Compound	Case	Functional	Remark	Initial-state energy on the reaction path, measured from the bare neutral dangling bond and isolated HF [eV]
silicon dangling bond with three silicon back bonds near the interface of HfO2 on SiO2/Si(001)	0.6 Å into the Si from interface 4, the lower (001) face of Si against SiO2, total charge 0, reaction: Si• + HF → Si-F + H	HSE	one path at one site in one model; the released atom ends up bonded, not free; the reactants have a lower arrangement; not checked against measurements	-0.04
threefold-coordinated Si with two O and one Si neighbours and an unpaired dangling bond, near the SiO2/Si(001) interface (model 2)	0.9 Å into the amorphous SiO2 from interface 1, total charge 0, reaction: Si• + HF → Si-F + H	HSE	one path at one site in one model; the released atom ends up bonded, not free; an end point may not be fully relaxed; the path dips below its start; not checked against measurements	-0.15